Q: What does r2SCAN give for CsCuAlF₆ [No. 5] (on the lattice of CsAgAlF6) (remark: doubtful: two programs disagree under PBEsol)?
A: The mean distance from the Cu site to its 4 nearest neighbours is 1.970 Å.